Relaxed structures from a DFT study of a free-standing (101) film of 6 cation layers cut from rutile (P42/mnm) TiO2; 2×1 cell, with 1 × (3 O replaced by 2 N) on each face per 50 Å² cell

They can include metastable forms, forms that only their symmetry keeps from distorting, and reference structures, such as a clean host or a free molecule. Many lattices were held, and may come from another functional. Learned potentials proposed many of the starting structures, and made any amorphous part.

A film (4 N, 42 O and 24 Ti atoms), relaxed in r2SCAN+rVV10:
70
Lattice="9.1678 0 0 0 5.4515 0 0 0 29.3" pbc="T T F"
O 6.231 4.224 7.011
O 8.08 1.212 7.474
O 3.387 4.064 7.555
Ti 5.03 3.294 7.985
Ti 6.692 0.158 8.171
O 5.472 1.493 8.253
Ti 8.976 1.723 8.923
Ti 2.361 4.549 8.949
N 1.473 0.863 9.059
O 0.78 3.593 9.142
O 5.619 4.305 9.371
N 7.888 0.217 9.85
O 3.452 2.908 9.972
O 7.915 2.745 10.217
O 3.368 5.405 10.313
Ti 2.327 1.48 10.653
Ti 8.947 4.26 10.76
Ti 4.609 4.041 11.033
Ti 6.949 1.346 11.21
O 1.319 2.915 11.644
O 0.901 0.202 11.67
O 5.554 0.172 11.722
O 5.863 2.854 11.768
O 8.154 4.256 12.519
O 3.251 1.497 12.56
O 7.841 1.51 12.725
O 3.646 4.21 12.679
Ti 2.204 2.907 13.255
Ti 0.126 0.26 13.359
Ti 4.501 0.32 13.404
Ti 6.827 3.165 13.503
O 0.931 1.778 14.153
O 5.517 1.818 14.206
O 1.337 4.479 14.178
O 5.962 4.579 14.203
O 3.655 0.317 15.093
O 8.241 0.357 15.146
O 3.209 3.007 15.095
O 7.834 3.108 15.121
Ti 2.345 4.422 15.795
Ti 4.671 1.815 15.895
Ti 9.046 1.876 15.94
Ti 6.967 4.68 16.043
O 1.33 0.625 16.573
O 5.526 3.377 16.62
O 5.92 0.638 16.739
O 1.018 3.33 16.78
O 3.309 4.733 17.531
O 8.271 1.934 17.629
O 3.617 1.963 17.577
O 7.852 4.672 17.655
Ti 2.223 0.789 18.088
Ti 4.563 3.545 18.267
Ti 0.225 3.327 18.539
Ti 6.845 0.655 18.645
O 5.803 2.181 18.986
O 1.257 4.842 19.082
O 5.72 4.679 19.327
N 1.284 1.918 19.449
O 3.553 3.281 19.929
N 7.698 1.272 20.24
O 8.392 3.993 20.156
Ti 6.81 3.038 20.35
Ti 0.195 0.412 20.376
O 3.699 0.641 21.046
Ti 2.48 1.977 21.129
Ti 4.142 4.292 21.315
O 5.785 3.523 21.743
O 1.091 0.922 21.825
O 2.941 3.361 22.289

A film (4 N, 42 O and 24 Ti atoms), relaxed in r2SCAN+rVV10:
70
Lattice="9.1678 0 0 0 5.4515 0 0 0 29.3" pbc="T T F"
O 1.653 4.232 7.008
O 3.512 1.217 7.458
O 7.98 4.074 7.568
Ti 0.457 3.308 7.994
Ti 2.121 0.169 8.158
O 0.908 1.51 8.274
Ti 4.413 1.73 8.906
Ti 6.961 4.557 8.965
N 6.073 0.874 9.063
O 5.379 3.596 9.143
O 1.037 4.327 9.373
N 3.312 0.214 9.828
O 8.027 2.932 9.994
O 3.343 2.737 10.203
O 7.968 5.431 10.328
Ti 6.908 1.492 10.675
Ti 4.362 4.26 10.75
Ti 0.031 4.063 11.047
Ti 2.372 1.328 11.178
O 5.483 0.216 11.639
O 1.278 2.834 11.728
O 5.909 2.937 11.671
O 0.978 0.177 11.758
O 3.565 4.268 12.498
O 7.824 1.508 12.582
O 3.263 1.525 12.704
O 8.249 4.211 12.696
Ti 4.708 0.177 13.336
Ti 6.777 3.003 13.284
Ti 9.05 0.385 13.416
Ti 2.198 3.028 13.488
O 5.945 4.514 14.144
O 0.904 1.832 14.197
O 5.543 1.774 14.168
O 1.363 4.542 14.229
O 3.682 0.318 15.103
O 8.211 0.376 15.132
O 3.223 3.059 15.071
O 7.808 3.088 15.156
Ti 2.387 4.573 15.813
Ti 4.703 1.765 15.885
Ti 9.045 1.973 15.965
Ti 6.977 4.599 16.016
O 1.322 0.625 16.597
O 5.504 3.391 16.604
O 5.93 0.642 16.718
O 1.021 3.333 16.801
O 3.608 1.972 17.542
O 7.845 4.665 17.629
O 3.308 4.767 17.573
O 8.271 1.935 17.661
Ti 2.213 0.822 18.123
Ti 4.555 3.538 18.253
Ti 6.845 0.657 18.626
Ti 0.224 3.342 18.55
O 5.786 2.17 18.972
O 1.242 4.864 19.098
O 5.726 4.668 19.306
N 1.273 1.935 19.473
O 3.548 3.274 19.927
N 7.68 1.274 20.238
O 8.375 4.004 20.157
Ti 6.792 3.043 20.335
Ti 0.172 0.419 20.395
O 3.676 0.64 21.025
Ti 2.464 1.98 21.142
Ti 4.128 4.293 21.306
O 5.773 3.525 21.732
O 1.073 0.933 21.842
O 2.933 3.369 22.292

A film (4 N, 42 O and 24 Ti atoms), relaxed in r2SCAN+rVV10:
70
Lattice="9.1678 0 0 0 5.4515 0 0 0 28.2" pbc="T T F"
O 7.678 0.586 7.006
N 4.246 0.865 7.131
O 3.04 3.683 7.147
Ti 5.992 0.232 7.777
Ti 2.803 5.32 7.934
Ti 4.21 2.589 8.01
Ti 8.873 0.704 8.37
O 1.628 1.345 8.451
O 5.357 4.102 8.502
O 0.744 4.501 8.553
O 5.872 1.646 8.861
O 8.393 2.303 9.48
N 7.706 5.257 9.56
O 3.599 2.655 9.733
O 3.29 5.344 9.698
Ti 9.087 3.936 10.084
Ti 2.202 1.37 10.396
Ti 6.918 1.292 10.455
Ti 4.648 4.079 10.557
O 0.869 0.248 11.053
O 1.37 2.971 11.106
O 6.036 2.999 11.146
O 5.483 0.236 11.196
O 3.154 1.431 12.094
O 7.791 1.446 12.146
O 3.697 4.15 12.133
O 8.28 4.148 12.074
Ti 0.005 0.167 12.772
Ti 2.218 3.006 12.835
Ti 4.559 0.373 12.928
Ti 6.933 3.024 12.88
O 0.903 1.824 13.59
O 5.459 1.853 13.628
O 1.41 4.565 13.599
O 5.975 4.556 13.616
O 3.679 0.327 14.61
O 8.291 0.298 14.572
O 3.172 3.038 14.601
O 7.774 3.046 14.584
Ti 0.022 1.778 15.272
Ti 6.817 4.579 15.319
Ti 4.578 1.984 15.427
Ti 2.364 4.597 15.366
O 1.429 0.72 16.106
O 5.958 0.705 16.054
O 0.884 3.452 16.067
O 5.47 3.454 16.127
O 8.266 1.915 17.004
O 3.713 1.903 17.147
O 3.212 4.631 17.094
O 7.713 4.603 17.053
Ti 9.102 3.523 17.642
Ti 6.832 0.859 17.744
Ti 2.38 0.781 17.804
Ti 4.663 3.665 18.116
O 1.291 2.259 18.501
O 0.982 4.948 18.466
N 6.044 2.345 18.641
O 5.356 5.299 18.72
O 7.877 0.504 19.338
O 3.838 3.101 19.646
O 2.953 0.806 19.748
O 8.393 3.5 19.698
Ti 4.877 1.446 19.83
Ti 0.371 5.014 20.189
Ti 1.778 2.283 20.266
Ti 7.757 1.919 20.422
N 0.335 1.286 21.068
O 1.541 3.919 21.052
O 6.071 1.564 21.194

A film (4 N, 42 O and 24 Ti atoms), relaxed in r2SCAN+rVV10:
70
Lattice="9.1678 0 0 0 5.4515 0 0 0 28.2" pbc="T T F"
O 7.871 0.558 7.001
O 4.311 0.865 7.121
O 2.941 3.605 7.158
Ti 6.274 0.182 7.911
Ti 3.108 5.176 8.007
Ti 4.186 2.565 8.066
Ti 9.015 0.637 8.403
O 1.795 1.233 8.441
N 5.079 4.204 8.467
O 0.73 4.43 8.658
O 5.944 1.692 8.804
N 7.584 5.234 9.425
O 8.489 2.231 9.526
O 3.633 2.588 9.786
O 3.225 5.271 9.876
Ti 9.087 3.866 10.187
Ti 2.188 1.327 10.375
Ti 6.928 1.29 10.483
Ti 4.729 4.11 10.461
O 0.784 0.275 11.019
O 1.387 2.986 11.12
O 6.072 2.983 11.111
O 5.504 0.242 11.203
O 3.134 1.397 12.113
O 8.254 4.163 12.056
O 7.783 1.449 12.155
O 3.742 4.117 12.173
Ti 0.009 0.161 12.795
Ti 2.313 3.011 12.814
Ti 6.879 2.993 12.904
Ti 4.501 0.305 12.95
O 0.902 1.824 13.579
O 5.452 1.85 13.621
O 1.419 4.565 13.571
O 5.98 4.555 13.631
O 3.686 0.323 14.62
O 8.303 0.298 14.578
O 3.169 3.034 14.628
O 7.776 3.044 14.569
Ti 0.087 1.841 15.249
Ti 6.876 4.606 15.296
Ti 4.579 1.986 15.404
Ti 2.274 4.588 15.385
O 5.973 0.698 16.045
O 0.846 3.482 16.027
O 1.455 0.75 16.086
O 5.501 3.436 16.144
O 8.252 1.905 16.997
O 3.201 4.613 17.08
O 7.684 4.615 17.088
O 3.804 1.872 17.181
Ti 6.828 0.858 17.716
Ti 9.028 3.488 17.738
Ti 2.401 0.82 17.825
Ti 4.67 3.733 18.013
O 1.364 2.328 18.324
O 0.955 5.011 18.414
O 5.267 5.368 18.674
N 6.172 2.365 18.775
O 7.812 0.454 19.395
O 3.859 3.169 19.542
N 8.677 3.394 19.732
O 2.794 0.915 19.759
Ti 4.742 1.51 19.797
Ti 0.401 5.032 20.134
Ti 1.48 2.422 20.193
Ti 7.483 1.964 20.29
O 1.646 3.992 21.042
O 0.276 1.281 21.079
O 5.886 1.589 21.199

A film (4 N, 42 O and 24 Ti atoms), relaxed in r2SCAN+rVV10:
70
Lattice="9.1678 0 0 0 5.4515 0 0 0 28.2" pbc="T T F"
O 3.786 3.31 6.999
O 8.415 0.949 7.138
N 7.216 3.575 7.13
Ti 5.466 2.957 7.78
Ti 8.672 2.582 7.931
Ti 7.254 5.296 7.997
Ti 2.592 3.432 8.364
O 0.667 4.071 8.438
O 6.107 1.37 8.517
O 1.551 1.776 8.545
O 5.583 4.374 8.851
O 3.072 5.03 9.473
N 3.757 2.533 9.553
O 8.184 2.604 9.689
O 7.858 5.366 9.723
Ti 2.377 1.213 10.08
Ti 0.089 4.095 10.383
Ti 6.776 1.338 10.507
Ti 4.532 4.028 10.468
O 1.432 2.971 11.042
O 0.928 0.239 11.089
O 5.423 0.268 11.148
O 5.975 2.95 11.171
O 3.185 1.426 12.068
O 7.754 1.413 12.109
O 8.313 4.147 12.079
O 3.667 4.177 12.145
Ti 0.073 0.251 12.824
Ti 2.282 2.912 12.754
Ti 4.521 0.345 12.915
Ti 6.916 3.008 12.889
O 0.895 1.833 13.565
O 5.471 1.843 13.63
O 1.41 4.551 13.591
O 5.985 4.553 13.594
O 3.685 0.322 14.605
O 8.299 0.304 14.569
O 3.182 3.022 14.588
O 7.771 3.046 14.57
Ti 0.004 1.805 15.345
Ti 2.327 4.564 15.275
Ti 6.839 4.611 15.289
Ti 4.61 1.985 15.407
O 5.983 0.71 16.028
O 0.865 3.465 16.046
O 1.446 0.731 16.083
O 5.492 3.455 16.15
O 8.272 1.939 16.996
O 3.767 1.857 17.14
O 3.192 4.585 17.068
O 7.724 4.633 17.052
Ti 2.42 0.732 17.736
Ti 9.079 3.523 17.656
Ti 6.729 0.741 17.798
Ti 4.662 3.691 18.063
O 1.333 2.3 18.432
O 0.981 4.985 18.427
N 5.317 5.29 18.72
N 6.123 2.345 18.769
O 7.903 0.589 19.369
O 3.764 3.071 19.621
O 8.445 3.594 19.678
O 2.881 0.778 19.757
Ti 4.777 1.379 19.832
Ti 1.881 2.42 20.134
Ti 0.429 5.134 20.144
Ti 7.459 2.097 20.209
O 0.481 1.376 20.954
O 1.511 3.989 21.037
O 5.98 1.566 21.201

A film (4 N, 42 O and 24 Ti atoms), relaxed in r2SCAN+rVV10:
70
Lattice="9.1678 0 0 0 5.4515 0 0 0 29.5" pbc="T T F"
O 0.699 1.288 6.985
O 3.564 0.737 7.714
O 7.841 3.408 7.685
Ti 1.817 0.275 7.951
O 1.364 3.964 8.25
Ti 0.238 2.575 8.254
Ti 4.531 0.75 9.238
Ti 6.958 3.576 9.211
O 6.135 1.765 9.349
N 5.303 4.489 9.308
O 1.317 1.31 9.365
N 8.417 2.603 10.129
O 7.876 5.13 10.207
O 3.685 2.312 10.262
O 3.196 5.282 10.379
Ti 7.164 1.229 10.924
Ti 4.464 3.853 10.882
Ti 2.223 1.294 11.111
Ti 9.117 3.997 11.301
O 5.515 0.354 11.712
O 6.064 3.058 11.69
O 0.849 0.202 11.813
O 1.467 2.972 11.759
O 7.803 1.458 12.728
O 3.16 1.4 12.798
O 3.731 4.126 12.762
O 8.284 4.138 12.862
Ti 4.677 0.215 13.321
Ti 6.742 3.027 13.451
Ti 0.022 0.427 13.602
Ti 2.375 2.989 13.555
O 5.469 1.832 14.218
O 1.414 4.57 14.248
O 6.015 4.579 14.232
O 0.884 1.872 14.268
O 3.701 0.286 15.231
O 8.283 0.327 15.281
O 3.171 3.04 15.251
O 7.738 3.032 15.267
Ti 4.563 1.732 15.897
Ti 2.21 4.622 15.945
Ti 7.011 4.584 16.048
Ti 9.075 1.944 16.178
O 5.469 3.472 16.637
O 1.425 0.759 16.701
O 0.854 3.484 16.738
O 5.95 0.702 16.771
O 3.736 1.957 17.686
O 3.118 4.638 17.741
O 8.238 1.805 17.787
O 7.689 4.552 17.808
Ti 4.636 3.614 18.197
Ti 2.362 0.866 18.389
Ti 6.588 0.93 18.575
Ti 0.121 3.758 18.617
O 1.389 2.328 19.12
O 0.899 5.298 19.237
O 5.877 2.481 19.292
N 5.336 5.008 19.371
O 3.268 0.848 20.135
O 7.617 0.395 20.151
N 8.45 3.122 20.191
Ti 0.054 1.41 20.261
Ti 6.795 4.035 20.288
Ti 4.346 5.035 21.245
O 3.221 3.645 21.251
Ti 2.768 1.883 21.549
O 1.02 1.421 21.786
O 5.912 4.202 21.815
O 3.886 0.87 22.515

A film (4 N, 42 O and 24 Ti atoms), relaxed in r2SCAN+rVV10:
70
Lattice="9.1678 0 0 0 5.4515 0 0 0 29.4" pbc="T T F"
O 0.701 1.401 6.995
O 3.566 0.853 7.724
O 7.842 3.523 7.691
Ti 1.82 0.388 7.96
Ti 0.237 2.69 8.263
O 1.365 4.078 8.262
Ti 4.536 0.867 9.249
Ti 6.958 3.688 9.218
N 5.306 4.605 9.325
O 1.312 1.422 9.375
O 6.135 1.883 9.361
N 8.417 2.72 10.133
O 7.875 5.246 10.225
O 3.682 2.425 10.275
O 3.195 5.391 10.382
Ti 4.463 3.963 10.895
Ti 7.158 1.339 10.952
Ti 2.212 1.383 11.109
Ti 9.105 4.108 11.312
O 5.518 0.471 11.731
O 6.06 3.168 11.711
O 0.864 0.294 11.833
O 1.456 3.07 11.776
O 7.825 1.58 12.729
O 3.166 1.514 12.802
O 3.716 4.249 12.764
O 8.274 4.26 12.875
Ti 4.688 0.332 13.355
Ti 2.382 3.077 13.521
Ti 6.733 3.139 13.468
Ti 0.01 0.504 13.642
O 5.99 4.672 14.243
O 5.502 1.927 14.257
O 0.902 1.963 14.3
O 1.397 4.652 14.3
O 3.698 0.417 15.227
O 3.212 3.143 15.226
O 8.236 0.483 15.266
O 7.785 3.19 15.264
Ti 2.371 4.674 15.888
Ti 4.666 1.85 16.005
Ti 9.053 2.114 16.093
Ti 6.954 4.719 16.134
O 1.327 0.749 16.702
O 5.501 3.508 16.714
O 5.936 0.763 16.829
O 1.007 3.465 16.907
O 3.614 2.076 17.663
O 7.837 4.781 17.744
O 3.303 4.871 17.684
O 8.272 2.053 17.775
Ti 2.216 0.917 18.228
Ti 4.557 3.657 18.356
Ti 6.845 0.769 18.742
Ti 0.223 3.452 18.682
O 5.788 2.284 19.085
O 1.243 4.973 19.212
O 5.723 4.784 19.423
N 1.278 2.047 19.581
O 3.551 3.386 20.04
O 8.376 4.117 20.269
N 7.684 1.39 20.351
Ti 6.789 3.155 20.447
Ti 0.176 0.537 20.508
O 3.683 0.753 21.148
Ti 2.473 2.095 21.252
Ti 4.132 4.405 21.418
O 5.776 3.635 21.846
O 1.077 1.05 21.954
O 2.937 3.481 22.405
